Computed values

crystal	method	result
NbRh3 on SiGe(110)	r2SCAN meta-GGA	interface energy -0.62 J/m²
Cd0.8125Zn0.1875Se/InP (substrate: InP(110))	HSE06 + SOC	hole barrier from the first layer into the second -0.287 eV; calculated first layer's gap 1.460 eV; calculated second layer's gap 1.384 eV
monolayer Sb2Te3 stacked on monolayer PtSTe	r2SCAN+rVV10 with HSE06 band edges	electron barrier from the lower sheet into the upper -0.626 eV
HfSi–Si (100) interface, with segregated Mo	r2SCAN meta-GGA	interface energy 1.52 J/m²